Simulation summary

Within mBEEF, CSe₂ in Pnma, #62 (remark: doubtful: it includes the strain energy of another functional's geometry) is found to have an E_form of 0.68 eV atom⁻¹.
Within LDA, Ni₄PdMnFe₂ in P4/mmm, #123 is found to have an elastic constant C13 of 163.2 GPa, an elastic constant C33 of 323.7 GPa, an elastic constant C44 of 141.8 GPa, a largest local magnetic moment (spin contribution) of 2.885 μB, a magnetocrystalline anisotropy energy (MAE, easy axis positive) of 0.008 meV per atom and a Ku of 0.124 MJ/m³.